Task: estimate the r2SCAN result for an In atom (bonded to 6 O; 3.63 Å from the defect) at an O vacancy holding two H (charge 0; as two H on metals; the missing O was bonded to 4 In; nearest metals In at 2.1 Å, In at 2.2 Å, In at 2.3 Å, In at 2.4 Å and Ga at 3.2 Å) in amorphous mixed oxide of indium, gallium and zinc in the atomic proportions 4:1:1 (remark: not checked against measurements; a learned potential made the glass; with the core hole its sign may differ).
Answer: initial-state In 1s core-level shift (CLS) from the mean In binding energy in the defect-free film 0.35 eV and change in the atom's initial-state In 1s binding energy on introducing the defect 0.11 eV

Q: What does r2SCAN give for an In atom (bonded to 5 O; 3.64 Å from the defect) at interstitial H (charge +1; as a hydroxyl; nearest metals Ga at 2.2 Å, In at 2.6 Å, In at 2.6 Å, In at 2.7 Å and In at 2.7 Å) in In-Ga-O in the amorphous phase (In:Ga at. ratio 3:1) (remark: not checked against measurements; a learned potential made the glass; without the cell's charged background, about 0.2 eV higher per unit of positive charge; with the core hole its sign may differ)?
A: The initial-state In 1s core-level shift (CLS) from the mean In binding energy in the defect-free film is 0.09 eV and the change in the atom's initial-state In 1s binding energy on introducing the defect is 0.11 eV.

Q: What does r2SCAN give for an In atom (bonded to 6 O; 3.73 Å from the defect) at an O vacancy (charge 0; the missing O was bonded to 2 In and 2 Ga; nearest metals Ga at 1.7 Å, In at 1.9 Å, Ga at 2.6 Å, In at 2.7 Å and Ga at 3.6 Å) in amorphous mixed oxide of indium, gallium and zinc in the atomic proportions 2:3:1 (remark: not checked against measurements; a learned potential made the glass; with the core hole its sign may differ)?
A: The initial-state In 1s core-level shift (CLS) from the mean In binding energy in the defect-free film is 0.12 eV and the change in the atom's initial-state In 1s binding energy on introducing the defect is 0.01 eV.

Q: What does r2SCAN give for an In atom (bonded to 7 O; to 6 O without the defect; 2.60 Å from the defect) at interstitial H (charge -1; as a hydroxyl; nearest metals In at 2.6 Å, In at 2.6 Å, In at 2.6 Å, Ga at 2.8 Å and In at 2.9 Å) in In-Ga-O in the amorphous phase (In:Ga at. ratio 2:1) (remark: not checked against measurements; a learned potential made the glass; it may ionize in a larger cell; metals trap two of the electrons, and in HSE06 such forms are almost never as stable as charge +1; without the cell's charged background, about 0.2 eV higher per unit of positive charge; with the core hole its sign may differ)?
A: The initial-state In 1s core-level shift (CLS) from the mean In binding energy in the defect-free film is 0.11 eV and the change in the atom's initial-state In 1s binding energy on introducing the defect is -0.17 eV.